Calculated properties

GeSiCSn in R3m was studied in PBEsol, where its formation energy from the elements equals 0.4 eV atom⁻¹. trigonal W3ZrS4Te4 in P3m1, trigonal was studied in PET-OMat-S (machine-learned potential) (remark: doubtful: it includes the strain energy of another functional's geometry), where its formation energy from the elements equals -0.5 eV atom⁻¹. cubic LiAg2Ge in Fm-3m, cubic was studied in SevenNet-l3i5 (machine-learned potential), where its formation energy from the elements equals -0.2 eV atom⁻¹. Within PBE, orthorhombic TmFe5Al7 in Imm2, orthorhombic is found to have a formation energy from the elements of -0.4 eV atom⁻¹. Within PBE+D3(BJ), VPtSSe3 in P3m1 is found to have a formation energy from the elements of -0.5 eV atom⁻¹. orthorhombic NiSBr in Pmmn, orthorhombic was studied in rev-vdW-DF2, where its formation energy from the elements equals -0.5 eV atom⁻¹. Experimentally, Na9Pb4 (P63/mmc) has a formation enthalpy of -272 kJ/mol (298 K). Na9Pb4 in Cmcm was studied in optB88-vdW (remark: doubtful: it includes the strain energy of another functional's geometry), where its formation energy from the elements equals -0.2 eV atom⁻¹. orthorhombic AuNi3 in Pmmm, orthorhombic was studied in revTPSS (remark: doubtful: it includes the strain energy of another functional's geometry), where its formation energy from the elements equals 0.1 eV atom⁻¹. Sc3InB2N6 in C2 was studied in PET-MAD-S 1.6 (machine-learned potential), where its formation energy from the elements equals -0.9 eV atom⁻¹. monoclinic Pr2Ta2O9 in C2/m, monoclinic was studied in PBEsol, where its formation energy from the elements equals -3.1 eV atom⁻¹. Within SCAN, tetragonal ordered Al0.5Ga0.5BN2 in P-42m, tetragonal (remark: doubtful: it includes the strain energy of another functional's geometry) is found to have a formation energy from the elements of -0.9 eV atom⁻¹. Sr2CaHf2O7 in I4mm was studied in vdW-DF-cx (remark: doubtful: it includes the strain energy of another functional's geometry), where its formation energy from the elements equals -3.5 eV atom⁻¹.